Simulation summary

Calculations on the antipolar Pbca phase of HfO2 with Lu substituted on 18.8% of the cation sites and 4.69% of the O sites vacant for charge compensation (unstressed, disorder represented by a single Hf26Lu6O61 quasirandom cell) with HSE06 on r²SCAN+rVV10 geometries (remark: not checked against measurements) yield a calculated bandgap energy (counting any defect levels) of 5.7 eV. Calculations on wurtzite ZnO with Be on 4.17% of the cation sites (stress-free, one quasi-random Zn46Be2O48 cell) with r²SCAN+rVV10 (remark: the same calculation in HSE06 missed its lab check) yield a calculated bandgap energy (counting any defect levels) of 1.3 eV. With HSE06 on r²SCAN+rVV10 geometries, we obtain for polar orthorhombic (Pca21) ZrO2 with Ge on 6.25% of the cation sites ((001) growth plane, +1% biaxial strain, disorder represented by a single quasi-random Zr30Ge2O64 supercell) (remark: not checked against measurements) a calculated bandgap energy (counting any defect levels) of 5.5 eV. Calculations on wurtzite-type AlN with calcium substituted on 4.17% and titanium on 4.17% of the cation sites (zero stress, single Al44Ca2Ti2N48 SQS, homogeneous polarization switching via the nonpolar h-BN-like phase) with HSE06 on r²SCAN+rVV10 geometries yield a calculated bandgap energy (at the transition state) of 2.9 eV. With DFT-PBEsol, we obtain for tetragonal (P42/nmc) HfO2 with Ba on 6.25% of the cation sites and compensating vacancies on 3.12% of the O sites (stress-free, one quasi-random Hf30Ba2O62 cell) (remark: not checked against measurements; the tetragonal cell is distorted, and is tetragonal only on average) a calculated bandgap energy (counting any defect levels) of 4.2 eV. Calculations on wurtzite Al0.67Sc0.33N doped with 8.33% Y on the cation sites ((0001) growth plane, +2% biaxial strain, disorder represented by a single quasi-random Al28Sc16Y4N48 supercell) with HSE06 on r²SCAN+rVV10 geometries (remark: this method missed its lab check) yield a calculated bandgap energy (counting any defect levels) of 3.9 eV. Calculations on polar orthorhombic (Pca21) Hf0.5Zr0.5O2 with Y on 12.5% of the cation sites and Ta on 12.5% of the cation sites (fully relaxed, one Hf12Zr12Y4Ta4O64 SQS, lowest unconstrained polarization switching pathway found for 32 f.u.) with HSE06 on r²SCAN+rVV10 geometries yield a calculated bandgap energy (at the transition state) of 5.5 eV. With HSE06 on r²SCAN+rVV10 geometries, we obtain for wurtzite Al0.75Sc0.25N with Y on 8.33% of the cation sites ((0001) film at +1% biaxial strain, one quasi-random Al32Sc12Y4N48 cell, lowest unconstrained path found for polarization reversal in 48 formula units) a calculated bandgap energy (at the transition state) of 3.9 eV. With DFT (LDA), we obtain for sphalerite-structure AlN:Sc (45.8 at.% of cations) (unstressed, disorder represented by a single Al26Sc22N48 quasirandom cell) (remark: the same calculation in HSE06 missed its lab check) a calculated bandgap energy (counting any defect levels) of 2.6 eV. Calculations on a (100) superlattice of rutile TiO2 and GeO2 (7 and 1 cation planes in turn, stress-free, space group P2/m) with DFT-PBEsol (remark: not checked against measurements) yield a calculated bandgap energy of 1.7 eV. With HSE06 on r²SCAN+rVV10 geometries, we obtain for layered hexagonal (held flat) Ga0.75Sc0.25N with B on 4.17% of the cation sites (stress-free, one quasi-random Ga34Sc12B2N48 cell) (remark: this method missed its lab check) a calculated bandgap energy (counting any defect levels) of 2.8 eV. Calculations on Pca2₁ HfO2 with 6.25% Al on cation sites and compensating vacancies on 1.56% of O sites, dopants filling adjacent cation planes perpendicular to the b axis in turn (zero stress, Hf30Al2O63 supercell, homogeneous polarization switching via the tetragonal phase) with HSE06 on r²SCAN+rVV10 geometries yield a calculated bandgap energy (at the transition state) of 5.6 eV.